First-principles data

Task: estimate the GW (G0W0 from PBE) result for titanium orthosilicate (Cmmm) (uniaxially strained by +1% along [001]).
Answer: computed band gap E_g 2.69 eV

Q: What does optB88-vdW give for ZrNbTi2Si4 (Cmmm)?
A: The computed band gap E_g is 0.00 eV.

Task: estimate the HSE06 hybrid DFT result for an atomically thin sheet of Sb2SeTe2.
Answer: computed band gap E_g 0.96 eV

Task: estimate the DFT (PBEsol) result for HfNbO4 (P2_12_12).
Answer: computed band gap E_g 0.00 eV

In the lab, unstrained CaMnBi2 (P4/nmm) shows a band gap of 0 eV (a metal, no gap).
Q: What does DFT (PBE) give for CaMnBi2 (P4/nmm) (+3% [110]/[001] shear strain) (remark: not the ground state)?
A: The computed band gap E_g is 0.00 eV.

Q: What does PBE+D3(BJ) give for SnZnO2 (P4mm) (at 1 GPa)?
A: The computed band gap E_g is 1.24 eV.

Task: estimate the DFT (PBE) result for Cd5Zn2SSe6 (R3m) ((10-10)-plane biaxial strain: +4.5%).
Answer: computed band gap E_g 0.41 eV

Task: estimate the PBE+D3 result for Bi3SbSeTe5 (Cm).
Answer: computed band gap E_g 0.50 eV

Q: What does PW91 give for Sn5Bi3 (R3m)?
A: The computed band gap E_g is 0.00 eV.

Task: estimate the r2SCAN meta-GGA result for a sheet of MoS3 (+1.5% uniaxial strain along a shortest lattice vector) (remark: doubtful: the cells may differ in a second way, such as a distortion that only some of them made, so their differences needn't come from the stated change).
Answer: computed band gap E_g 1.24 eV

Q: What does PBEsol+U give for GdZnTl (P6_3/mmc)?
A: The computed band gap E_g is 0.00 eV.

Task: estimate the DFT (PBEsol) result for ZrGeO4 (Cmmm).
Answer: computed band gap E_g 1.34 eV

In the lab, Ta2O5 (phase not stated) shows a band gap of 4.1 eV (approximate value).
Q: What does HSE06@PBE give for Ta2O5 (Cmmm)?
A: The computed band gap E_g is 3.98 eV.

Measurements on WO3 (P21/c) find a band gap of 2.7 eV.
Task: estimate the HSE06@PBE result for α-tungsten trioxide (P4/nmm).
Answer: computed band gap E_g 2.21 eV

Task: estimate the DFT (PBE) result for ordered Mg0.5Cd0.5Te (P-4m2) (lattice fixed to that of MgMnTe2).
Answer: computed band gap E_g 1.75 eV

Task: estimate the DFT (PBE) result for inverse Heusler Ti2CoSi ((001)-plane biaxial strain: +2%).
Answer: computed band gap E_g 0.00 eV